DFT results

[HSE06 hybrid DFT] Sr2MgAu4Ge3 (space group P-4m2), neutral O interstitial defect, 30-atom cell, from the pure elements (remark: doubtful: it includes the strain energy of another functional's geometry): ΔEf = -2.5 eV
[DFT-LDA] Sc3In2Al3N8 (space group P2/m), neutral N interstitial, 32-atom cell, from the pure elements (remark: doubtful: it includes the strain energy of another functional's geometry): ΔEf = 2.6 eV
[SevenNet-0 (machine-learned potential)] MgCo (space group Fd-3m), neutral Co vacancy (site 2 of 2), 24-atom cell, Mg-rich: ΔEf = 1.2 eV
[DFT-LDA] Ca2Cu4ZnSi3 (space group P-4m2), neutral Zn antisite on the Cu site (site 2 of 3), 30-atom cell, from the pure elements (remark: doubtful: it includes the strain energy of another functional's geometry): ΔEf = -0.1 eV
[DFT (PBEsol)] Zn2SnSe4 (space group P-42m), neutral Zn-on-Sn antisite, 28-atom cell, from the pure elements: ΔEf = 1.4 eV
[r2SCAN+D3(BJ)-ATM] TiPd12Sn3 (space group P4/mmm), neutral Sn antisite on the Pd site (site 5 of 5), 32-atom cell, from the pure elements (remark: doubtful: it includes the strain energy of another functional's geometry): ΔEf = 1.0 eV
[r2SCAN meta-GGA] Sc5Sb4Se (space group Immm), neutral Sb antisite on the Sc site (site 2 of 3), 30-atom cell, from the pure elements: ΔEf = 3.6 eV
[HSE06 hybrid DFT] WCr3 (space group Fm-3m), neutral vacant Cr site (next to 8 Cr), 32-atom cell, W-rich (remark: doubtful: it includes the strain energy of another functional's geometry): ΔEf = 4.7 eV
[r2SCAN+SOC] LaFeAl11 (space group P-1), neutral vacant Al site (next to 8 Al and 2 Fe), 26-atom cell, from the pure elements (remark: doubtful: it includes the strain energy of another functional's geometry): ΔEf = 0.8 eV
[DFT-LDA] TiV4Mo3 (space group P4/mmm), neutral Ti antisite on the vanadium site, 32-atom cell, from the pure elements (remark: doubtful: it includes the strain energy of another functional's geometry): ΔEf = 0.0 eV
[r2SCAN+SOC] HfRh2Ga (space group P4/mmm), neutral N interstitial defect, 32-atom cell, from the pure elements (remark: doubtful: it includes the strain energy of another functional's geometry): ΔEf = 0.4 eV
[HSE06 hybrid DFT] Mo9Pt2Ag (space group P2/m), neutral Ag antisite on the Pt site, 24-atom cell, from the pure elements (remark: doubtful: it includes the strain energy of another functional's geometry): ΔEf = 2.3 eV